Computed values

formula  symmetry  case  method  remark  surface energy [J/m²]  expt.
PtNiGeSi  P4mm  (110) surface, 7.1 Å film  DFT (LDA)  doubtful: it includes the strain energy of another functional's geometry  1.07  -
(1 1 1) Pd surface  -  film thickness 6.7 Å  MACE-MPA-0 (machine-learned potential)  -  1.33  Pd (fcc, Fm-3m): mean surface energy 2.1 J/m²
(1 1 1) Cu3Au-type VIr₃ surface  -  film thickness 8.8 Å  DFT-r2SCAN  -  2.73  -
δ-AuSn  P63/mmc  (10-10) surface, 3.8 Å film  r2SCAN+D3(BJ)-ATM  doubtful: it includes the strain energy of another functional's geometry  0.63  -
(101̄0) 4H-Ag surface  P6₃/mmc, No. 194  film thickness 5.1 Å  SCC-DFTB (tight binding)  doubtful  1.04  Ag (Fm-3m): mean surface energy 1.14 J/m²
Li₂NbBiO₆ (lithium niobium bismuth oxide)  R3̄, No. 148  (112̄0)-oriented surface, film thickness 10.4 Å  vdW-DF-cx  doubtful: it includes the strain energy of another functional's geometry  1.13  -
(0 0 1) WGeSi surface  Cmcm, No. 63  film thickness 4.6 Å  DFT-PBE  -  1.81  -
(1 0 0) Hf₂CSi surface  Pmn2₁, No. 31  film thickness 6.4 Å  r2SCAN+rVV10+SOC  doubtful: it includes the strain energy of another functional's geometry  2.31  -
FePt₂Ni intermetallic  Pmmm, No. 47  (1 1 0)-oriented surface, film thickness 4.3 Å  DFT-PBEsol  -  2.02  -
CoNi₄Al₅ intermetallic  P4/mmm, No. 123  (1 1 0)-oriented surface, film thickness 6.0 Å  DFT-r2SCAN  doubtful: it includes the strain energy of another functional's geometry  1.91  -
zircon-type LuPO4  I41/amd  (110) surface, 4.8 Å film  DFT-PBE  doubtful: it includes the strain energy of another functional's geometry  0.84  -
CoPdSi₂ (cobalt palladium silicide)  P2₁/m, No. 11  (0 1 0)-oriented surface, film thickness 6.6 Å  DFT-PBE  -  1.74  -